compound  system  theory  remark  net number of Mo atoms deposited per unit area per cycle at 100 °C [atoms/nm²]  net number of Mo atoms deposited per unit area per cycle at 200 °C [atoms/nm²]
thermal ALD of Mo on Mo(110) from MoO2(acac)2, then NH3, then H2  doses: 10 Pa for 2 s then 100 Pa for 10 s then 100 Pa for 10 s, with 5 s purges, acac: acetylacetonate  a mean-field microkinetic model on RPBE//rev-vdW-DF2 (worse than guessing on published processes)  this model missed its lab check; the model has no sink for the precursor's carbon, so any that stays limits growth; no growth of Mo, with solid C favoured; that may be false, as this functional puts deposition too far uphill  0.00  0.00